Simulation summary

When rhombohedral NaTlO [R-3m] is calculated with r2SCAN+rVV10, the volume is 18.3 Å³/atom.
When orthorhombic KNaRhH<sub>5</sub> [Pmm2] is calculated with DFT-r2SCAN, the highest vibration at Γ, without the longitudinal shift is 1891 cm⁻¹, the frequency of the strongest infrared line is 1388 cm⁻¹, the share of the strongest infrared line in the strength of all is 60 %, the strength of the strongest infrared line is 9264 km/mol per formula unit and the strength per volume of all the infrared lines is 147.23 km/mol per Å³.
When hexagonal Hf<sub>2</sub>GeP [P6<sub>3</sub>/mmc] is calculated with r2SCAN, from the Fermi surface, the mean plasma frequency is 3.86 eV.
We ran Boltzmann equation in PET-MAD, on a structure that the potential relaxed and DFT didn't on orthorhombic PtO<sub>2</sub> [Pbcn] (temperature: 300) and found that its share of the lattice thermal conductivity that is tunnelling between modes at 300 K by the Boltzmann equation in a learned potential is 0.0 %, its share of the heat-carrying phonons' scattering that is by four-phonon collisions at 300 K by the Boltzmann equation in a learned potential is 2 % and its free path beyond which half of the heat is carried at 300 K by the Boltzmann equation in a learned potential is 120.2 nm.
We ran DFT-PBEsol on C49 TiSi<sub>2</sub> and found that its resistivity at 300 K of a square wire 8 nm wide is 29.7 μΩ cm.
We ran an independent-particle absorption spectrum (r2SCAN+D4, shifted to HSE06's gap) on triclinic NbOBr<sub>2</sub> [P-1] (gap: HSE06, wavelength: 473, thickness: 500) and found that its calculated height of the onset of absorption above the band gap is 0.31 eV, its spread of the onset of absorption between polarisations is 1.39 eV, its absorption coefficient at 473 nm is 0.48 per μm, its limiting solar efficiency of a film 500 nm thick is 13.4 %, its refractive index at 473 nm is 2.69 and its birefringence at 473 nm is 0.858.
We ran DFT-r2SCAN on hexagonal K<sub>2</sub>Cu<sub>3</sub>S<sub>3</sub> [P6<sub>3</sub>/mcm] and found that its width of the clear window above the lowest plasmon is 1.82 eV, its width of the hyperbolic range of photon energy is 1.25 eV, its chroma C* is 14, its lightness L* is 29, its redness a* is 2 and its yellowness b* is -14.
We ran full matrix elements in PBEsol, on HSE06's bands on CsCl-type TlI [Pm-3m] and found that its hole mobility from full matrix elements is 39 cm²/(V s).
We ran DFT-HSE06 on LiAlSeS [Cc] and found that its net magnetic moment is 0.00 μB/atom.
We ran r2SCAN, of the electrons alone, at long wavelengths on monoclinic Mg(SeCN)<sub>2</sub> [C2/m] and found that its birefringence is 0.425 and its refractive index is 1.858.
When tetragonal Pd<sub>4</sub>AgInSi [P4/mmm] is calculated with DFT-PBEsol, the volume is 15.7 Å³/atom.
When monoclinic LiBiS<sub>2</sub> [C2/m] is calculated with r2SCAN+rVV10, the net magnetic moment is 0.00 μB/atom.
We ran DFT-r2SCAN on orthorhombic Ta<sub>3</sub>CAs [Cmcm] and found that its width of the hyperbolic range of photon energy is 0.00 eV, its chroma C* is 3, its lightness L* is 75, its redness a* is 3, its yellowness b* is 0.00 and its least plasma energy over polarisations is 3.81 eV.
In the lab, RbCl (Fm-3m) shows a band gap of 8.2 eV (rocksalt, 80 K, direct, Γ15(3/2)-Γ1 interband threshold, optical absorption). We ran DFT-HSE06 on rocksalt RbCl and found that its calculated band gap is 6.18 eV.
When monoclinic Li<sub>2</sub>Si<sub>5</sub>O<sub>11</sub> [P2<sub>1</sub>/c] is calculated with r2SCAN+rVV10, the net magnetic moment is 0.00 μB/atom.
When orthorhombic Hg<sub>3</sub>Ga<sub>2</sub>Te<sub>5</sub>Br<sub>2</sub> [Amm2] is calculated with r2SCAN+rVV10, the volume is 32.7 Å³/atom.